Simulation summary

- Hf3Te2Se4 in #6: MACE-MPA-0 (machine-learned potential) (remark: doubtful: it includes the strain energy of another functional's geometry) HfSe2–HfTe2 mixing energy (R-3m endmembers as reference) 1.943 meV per atom